Computed values

According to r2SCAN+rVV10, a gain peak (mostly the C-O stretch of O bonded to C and Hf) in the infrared difference spectrum (after less before, reacting groups only, field normal to the surface, 20 cm-1 line width) of the step O-H* + Hf(OiPr)4 → O-Hf(OiPr)3* + iPrOH on alpha-cristobalite SiO2 (101) surface carrying 4.9 × 10¹⁴ single silanols/cm² (1.6 nm² cell) (remark: not checked against measurements; the product may have lower forms) has an integrated absorption intensity A gained per cell, as for one IR line of equal height of 13 km/mol.